{"formula": "TaLiI6", "sg": "R-3", "case": "(01-12) slab", "xc": "r2SCAN+rVV10", "IP [eV]": 6.1}
{"formula": "CaTl2Te2", "sg": "R-3m", "case": "(0001) slab", "xc": "r2SCAN+rVV10", "IP [eV]": 3.6}
{"formula": "In2AlSb3", "sg": "I-4m2", "case": "(116) surface", "xc": "r2SCAN+rVV10", "IP [eV]": 4.9}
{"formula": "Fe2BiGdO6", "sg": "Pmc21", "case": "(100) slab", "xc": "r²SCAN", "IP [eV]": 4.9}
{"formula": "BeSi6C6", "sg": "P-3m1", "case": "(01-12) surface", "xc": "r²SCAN", "IP [eV]": 4.5}
{"formula": "Cs2WO3(TeO3)", "sg": "P21/m", "case": "(100) surface", "xc": "r²SCAN", "IP [eV]": 4.6}
{"formula": "Sn2Cs2Te5", "sg": "C2/c", "case": "(100) slab", "xc": "r2SCAN+rVV10", "IP [eV]": 5.0}
{"formula": "CuBSe2", "sg": "Pna21", "case": "(010) slab", "xc": "r²SCAN", "IP [eV]": 5.2}
{"formula": "RaPo", "sg": "P63/mmc", "case": "(10-10) surface", "xc": "r²SCAN", "IP [eV]": 4.3}
{"formula": "Sr2GeI2", "sg": "C2/m", "case": "(100) slab", "xc": "r²SCAN", "IP [eV]": 4.2}
{"formula": "1T-PdS2", "sg": "P-3m1", "case": "(0001) slab", "xc": "r²SCAN", "IP [eV]": 6.1}
{"formula": "Bi2AsS2", "sg": "C2/m", "case": "(20-1) surface", "xc": "r2SCAN+rVV10", "IP [eV]": 4.2}
{"formula": "TmTlTe2", "sg": "R-3m", "case": "(0001) slab", "xc": "r2SCAN+rVV10", "remark": "4f levels left out", "IP [eV]": 3.8}
{"formula": "MnGeO4", "sg": "P2/c", "case": "(110) surface", "xc": "r²SCAN", "IP [eV]": 7.5}
{"formula": "ZrCrSbO6", "sg": "P-31c", "case": "(10-12) slab", "xc": "r2SCAN+U", "IP [eV]": 6.0}
{"formula": "LiGaS2", "sg": "I-42d", "case": "(110) surface", "xc": "r2SCAN+rVV10", "IP [eV]": 6.6}
{"formula": "Nb3TiHf2O9N3", "sg": "P21", "case": "(101) slab", "xc": "r²SCAN", "IP [eV]": 6.6}
{"formula": "SiO2", "sg": "P-4", "case": "(110) slab", "xc": "GGA-PBEsol", "IP [eV]": 6.6, "measured": "SiO2 (amorphous): ionisation energy 9.4 eV"}
{"formula": "K2PdP2", "sg": "Cmcm", "case": "(110) surface", "xc": "r2SCAN+rVV10", "IP [eV]": 1.8}
{"formula": "HfPd6O8", "sg": "Fm-3m", "case": "(110) slab", "xc": "r²SCAN", "IP [eV]": 5.1}
{"formula": "PbAs2Te4", "sg": "Pnma", "case": "(001) slab", "xc": "r2SCAN+rVV10", "IP [eV]": 4.7}
{"formula": "BeO", "sg": "F-43m", "case": "(110) surface", "xc": "r²SCAN", "IP [eV]": 7.5}
{"formula": "Hg2MoO4", "sg": "C2/c", "case": "(010) surface", "xc": "r²SCAN", "IP [eV]": 7.0}
{"formula": "GaAlN2", "sg": "I-42d", "case": "(102) surface", "xc": "r2SCAN+rVV10", "IP [eV]": 5.9}
{"formula": "AlSi4C4N", "sg": "R3m", "case": "(11-20) slab", "xc": "r²SCAN", "IP [eV]": 5.1}
{"formula": "NaGeN", "sg": "R3m", "case": "(11-20) slab", "xc": "r2SCAN+rVV10", "IP [eV]": 3.3}
{"formula": "Pr2Fe2O3Te2", "sg": "I4/mmm", "case": "(105) surface", "xc": "r²SCAN", "remark": "4f levels left out", "IP [eV]": 3.8}
{"formula": "ordered In0.25Ga0.75Se", "sg": "Pnma", "case": "(101) slab", "xc": "r2SCAN+rVV10", "IP [eV]": 4.5}
{"formula": "SOF2", "sg": "P21/c", "case": "(001) slab", "xc": "r2SCAN+rVV10", "IP [eV]": 8.3}
{"formula": "BiLuS3", "sg": "Pnma", "case": "(201) slab", "xc": "r²SCAN", "IP [eV]": 5.9}
{"formula": "PtSe2", "sg": "R-3m", "case": "(0001) slab", "xc": "r2SCAN+D4", "IP [eV]": 5.8}
{"formula": "hexagonal GeSb2Te4", "sg": "R-3m", "case": "(0001) slab", "xc": "r2SCAN+rVV10", "IP [eV]": 5.0}